Calculated properties

Al2W3Ta3 (R32, No. 155) was studied in GGA-PBEsol, where its formation energy per atom equals -0.1 eV/atom.

Within LDA, LaKO2 (R-3m, No. 166) is found to have a formation energy per atom of -2.9 eV/atom.